Crystal & System & Functional & Remark & Core-level Sb 3d binding-energy shift (relative to Sb on Si's site at charge +1) [eV] \\
\hline
silicon & Sb on a lattice site neighboring an interstitial F atom, charge 0, atom: Sb with 4 Si at 2.56 to 2.71 Å, part of the defect & HSE06 ΔSCF on r²SCAN geometries & such values missed their lab check, which had only other elements; one k-point can split like atoms by about 0.3 eV & -0.69 \\